Computed values

The neutral C interstitial in YCu₃O₄ [Pm3̄n] (32-site supercell) was studied in PBEsol, where its average DOS within approximately ±0.4 eV of the Fermi level equals 0.374 states/eV per atom.
Hf2Ti2SnS10 [C2/m] was studied in r2SCAN+D3(BJ), where its cell length a equals 21.94 Å, its unit-cell edge length b equals 3.551 Å, its unit-cell parameter c equals 8.485 Å, its D_calc equals 4.632 g cm⁻³, its mean nearest-neighbour distance equals 2.463 Å and its β (conventional cell) equals 104.6 °.
The (100) face of MgH₂OCl₂ [Pnma] (film thickness 8.8 Å) was studied in r²SCAN, where its calculated minimum direct energy gap equals 5.793 eV.
Within HISS, the (010) face of K₂MgH₃F [Immm] (film thickness 10.1 Å) is found to have a calculated minimum direct energy gap of 3.704 eV.
The (010) surface of Hf3PTe3 [P21/m] (9.6 Å film) was studied in MVS, where its average DOS within approximately ±0.2 eV of the Fermi level equals 0.390 states/eV per atom.
Within TASK, L11 PtCu is found to have an average DOS within approximately ±0.4 eV of the Fermi level of 0.432 states/eV per atom.
Within PBEsol, Sr4MnRe3Si4 [I-42m] (remark: not the ground state) is found to have an atomic volume of 23.1 Å3/atom.
The (100) surface of Ti4N5 [I4/m] (13.2 Å film) was studied in BEEF-vdW, where its calculated bandgap energy equals 0.00 eV.